DFT results

Task: estimate the r2SCAN result for La2MnPd4As3 [P-4m2, #115].
Answer: volume per atom 20 Å^3/atom

Q: What does r²SCAN+rVV10 give for BaScBi2 [C2/m, #12]?
A: The imaginary part of the interband dielectric function at 0.5 eV is 8.2, the imaginary part of the interband dielectric function at 0.75 eV is 3.6, the imaginary part of the interband dielectric function at 1 eV is 4.2, the imaginary part of the interband dielectric function at 1.25 eV is 6.1, the imaginary part of the interband dielectric function at 1.5 eV is 9.6 and the imaginary part of the interband dielectric function at 2 eV is 11.

Q: What does r2SCAN give for YMgInS4 [Imma, #74]?
A: The average atomic basin volume of yttrium from Bader analysis is 14.1 Å3, the average atomic basin volume of magnesium from Bader analysis is 5.8 Å3, the average atomic basin volume of indium from Bader analysis is 19.4 Å3 and the average atomic basin volume of sulfur from Bader analysis is 31.1 Å3.

Task: estimate the r²SCAN+rVV10 result for CsKPaCl6 [P-31c, #163].
Answer: volume per atom 35 Å^3/atom

Q: What does HSE06 give for Ru2I5Cl [Amm2, #38]?
A: The calculated band gap Eg is 0.8 eV.

Q: What does r2SCAN give for NaBa3OsO6 [R-3c]?
A: The DOS effective mass md* of the conduction band is 11 m₀, the effective density of states at the conduction band edge at 300 K is 9.4e+20 per cm³, the energy offset of the next same-spin conduction band is 0.00 eV, the mh is 15 m₀, the mdh* is 19 m₀ and the effective density of states in the valence band at 300 K is 2.1e+21 per cm³.

Task: estimate the r2SCAN result for Mn6CoRh [P4/mmm, #123].
Answer: real part of the relative permittivity at 633 nm 1.3 and imaginary part of the dielectric function at 633 nm 34

Q: What does r2SCAN give for Y6Fe2Sb [Immm, #71]?
A: The saturation magnetisation μ_0M_s is 0.090 T and the electron spin polarisation at εF is -11 %.